Simulation summary

compound	case	method	remark	ionisation energy from the bulk band edge (mean of both faces) [eV]
Pca2_1 ZrO2 (100) slab in vacuum (6 cation layers)	polar axis c, with 1 × (O replaced by 2 F) on each face per 26 Å² cell	one-shot HSE06 on r2SCAN+rVV10 orbitals and geometries	this method missed its lab check; the k-mesh can miss a band edge	8.93
free-standing (100) slab of monoclinic (P21/c) Hf0.5Zr0.5O2 with 6 cation layers	Hf and Zr in alternate planes, with 1 NH3 taken up on each face per 27 Å² cell	one-shot HSE06 on r2SCAN+rVV10 orbitals and geometries	this method missed its lab check; sensitive to the arrangement of H; the k-mesh can miss a band edge	6.56